Computed values

When germanium diselenide (GeSe$_{2}$) in Pa$\bar{3}$, no. 205 is calculated with vdW-DF3-opt1, the formation energy per atom is -0.1 eV/atom. Measurements on GeSe2 (phase not stated) find a formation enthalpy of -93.2 kJ/mol (298.15 K).
We ran TASK on Sn$_{2}$H$_{2}$Cl$_{4}$ in P2$_{1}$/c, no. 14 (remark: doubtful) and found that its m$_{e}$* is 2.26 m_e.
When Nb2Se5 in C2/m is calculated with SCAN+rVV10 (remark: doubtful: it includes the strain energy of another functional's geometry), the formation energy per atom is -0.5 eV/atom.
When UPtSn in P$\bar{6}$2m, no. 189 (+0.5% uniaxial strain along [1-100]) is calculated with HSE06, the theoretical E$_{gap}$ is 0.0 eV.
When Pt3IrGe4 in C2/m is calculated with HSE12s, the theoretical E$_{gap}$ is 0.0 eV.
When C10H8I2N2Pt in C2/c is calculated with rVV10, the theoretical E$_{gap}$ is 1.5 eV.
When CsGeSbBr6 in P312 is calculated with r2SCAN+D3(BJ), the theoretical lowest direct band-gap energy E$_{dir}$ is 3.066 eV.
When fluorine (F) in R$\bar{3}$m, no. 166 (at 4 GPa) is calculated with r2SCAN+D3(BJ) (remark: doubtful: two programs disagree under rVV10), the m$_{h}$* (harmonic average over directions) is 2.962 m_e.
When Zr$_{3}$PdNi$_{3}$P$_{4}$ in Pm, no. 6 is calculated with HSE06, the theoretical E$_{gap}$ is 0.0 eV.
When InGa$_{3}$Te$_{2}$Se$_{2}$ in Cm, no. 8 is calculated with r2SCAN+D3(BJ), the m$_{e}$* is 0.12 m_e.
When Zn2LuSbO6 in C2/m is calculated with r²SCAN, the m$_{e}$* is 0.28 m_e.
When Li$_{3}$AcAs$_{2}$ in P$\bar{3}$m1, no. 164 is calculated with HSE06, the theoretical E$_{gap}$ is 1.1 eV.
We ran r²SCAN on Sc$_{2}$FeGa$_{4}$Ge$_{2}$ in I4/mmm, no. 139 and found that its B$_{0}$ is 98 GPa.
When La4IrO7 in C2/m (-4.5% uniaxial strain along [010], other dimensions held) is calculated with PBEsol, the theoretical E$_{gap}$ is 0.0 eV.
We ran PBEsol on VHfCN in R3m, no. 160 and found that its theoretical E$_{gap}$ is 0.0 eV.
We ran LDA on FePdNi in Imm2, no. 44 and found that its magnetic moment per atom is 1.2 μ_B/atom.